Task: estimate the r2SCAN+rVV10 result for hexagonal BaCuBi(10-12) surface (P6<sub>3</sub>/mmc).
Answer: work function 3.21 eV

Task: estimate the r2SCAN+rVV10 result for rhombohedral Pd<sub>3</sub>Tl<sub>2</sub>S<sub>2</sub>(0001) surface (R-3m).
Answer: work function 4.62 eV

Task: estimate the r2SCAN result for the (10-10) surface of Zr3Mo2Al3B (P63/mcm).
Answer: work function 4.84 eV

Q: What does PBE give for tetragonal Sc<sub>2</sub>MgGa<sub>2</sub>(100) surface (P4/mbm)?
A: The work function is 3.82 eV.

Task: estimate the PBE result for the (110) surface of NiPtBe2 (Fm-3m) (no spin).
Answer: work function 5.20 eV

Q: What does PBE give for tetragonal Lu<sub>2</sub>Os(001) surface (I4/mmm)?
A: The work function is 3.31 eV.

Q: What does r2SCAN+rVV10 give for the (001) surface of Y2H3Se (P4/nmm)?
A: The work function is 4.19 eV.

Task: estimate the PBE result for the (100) surface of Li2MgPt (Fm-3m).
Answer: work function 2.82 eV

Task: estimate the PBE result for tetragonal Pt<sub>2</sub>Be(103) surface (I4/mmm).
Answer: work function 5.40 eV

Task: estimate the PBE result for the (001) surface of Ba2NbMo3P4 (P42/mcm).
Answer: work function 1.52 eV

Task: estimate the r2SCAN+rVV10 result for tetragonal ThRuSi<sub>3</sub>(110) surface (I4mm).
Answer: work function 4.19 eV

Task: estimate the r2SCAN result for orthorhombic LaAu(010) surface (Cmcm).
Answer: work function 2.72 eV

Q: What does r2SCAN+rVV10 give for the (100) surface of rock-salt ZrN (Fm-3m)?
A: The work function is 2.19 eV.
In experiments on ZrN (Fm-3m), the work function is 3.9 eV.

Task: estimate the r2SCAN result for orthorhombic PdBi(010) surface (Cmcm).
Answer: work function 4.23 eV

Task: estimate the r2SCAN result for orthorhombic Ti<sub>3</sub>Pt<sub>11</sub>H<sub>2</sub>(010) surface (C222) (another cut).
Answer: work function 5.17 eV

Q: What does r2SCAN give for the (001) surface of GeVSe (P4/nmm)?
A: The work function is 5.02 eV.

Q: What does r2SCAN give for tetragonal YPd<sub>2</sub>Si<sub>2</sub>(101) surface (I4/mmm)?
A: The work function is 3.44 eV.

Q: What does r2SCAN give for trigonal Ni<sub>3</sub>Sb<sub>2</sub>Se<sub>2</sub>(0001) surface (P-3m1) (no spin)?
A: The work function is 5.35 eV.

Q: What does r2SCAN+rVV10 give for the (111) surface of OsGa2 (Fddd)?
A: The work function is 4.61 eV.

Task: estimate the r2SCAN result for tetragonal LaOsGe(001) surface (P4/nmm).
Answer: work function 2.08 eV

Task: estimate the r2SCAN result for the (001) surface of La3Ni4B4C3 (I4/mmm) (no spin).
Answer: work function 1.96 eV

Q: What does r2SCAN give for cubic BaRh<sub>2</sub>(110) surface (P4<sub>3</sub>32)?
A: The work function is 2.44 eV.

Task: estimate the r2SCAN result for the (100) surface of OsIr (Pmma).
Answer: work function 5.48 eV

Q: What does r2SCAN+rVV10 give for the (110) surface of SrLaNi4 (F-43m) (no spin)?
A: The work function is 2.30 eV.

Q: What does r2SCAN give for monoclinic CaGa<sub>4</sub>(110) surface (C2/m)?
A: The work function is 3.30 eV.

Q: What does r2SCAN give for the (001) surface of SrRe2P2 (I4/mmm)?
A: The work function is 1.73 eV.

Q: What does r2SCAN give for orthorhombic ThRhC<sub>2</sub>(100) surface (Amm2)?
A: The work function is 3.09 eV.

Q: What does r2SCAN give for orthorhombic Cs<sub>2</sub>NiCuAs<sub>2</sub>(010) surface (Pmc2<sub>1</sub>)?
A: The work function is 2.12 eV.

Q: What does PBE give for monoclinic LiBaPdGe(001) surface (P2<sub>1</sub>/m)?
A: The work function is 1.89 eV.

Q: What does PBE give for cubic Th<sub>3</sub>Si(100) surface (Pm-3m)?
A: The work function is 3.04 eV.

Task: estimate the PBE result for orthorhombic Ba<sub>3</sub>Al<sub>2</sub>Si<sub>2</sub>(010) surface (Immm).
Answer: work function 1.78 eV

Q: What does r2SCAN give for hexagonal HfBe<sub>2</sub>(10-11) surface (P6/mmm)?
A: The work function is 3.91 eV.